First-principles data

[PET-MAD-S 1.6 (machine-learned potential)] Lu2TeS (space group R3m) (remark: without LO-TO splitting): ω_max(Γ) = 293 cm-1
[BLYP] Pb2CdSnS4 (space group R3m): ΔEf = -0.52 eV per atom
[HSE06] Zr2VAlN2 (space group Imm2), on the lattice of Ti2VAlN2: calculated electronic band gap = 0.00 eV
[PET-OMat-S (machine-learned potential)] ScInN2 (space group P4/nmm): Voigt–Reuss–Hill shear modulus = 108.3 GPa, E_Hill = 269.9 GPa, elastic modulus C11 = 347.8 GPa, elastic modulus C12 = 63.69 GPa, elastic modulus C13 = 126.5 GPa, elastic modulus C33 = 268.1 GPa
[r²SCAN] MoAl (space group Cmmm): bulk elastic modulus = 191 GPa
[r²SCAN] La4Ag3Zn (space group P4/mmm), 4 GPa: change in cell volume = -6.350 %
[PBEsol] NbAgAu (space group P6_3/mmc): calculated electronic band gap = 0.00 eV
[LDA] MgCN2 (space group R-3m), +2% biaxial strain in the (0001) plane: strain energy per atom = 4.738 meV/atom, average in-plane normal stress (+ tensile, − compressive) = 3.443 GPa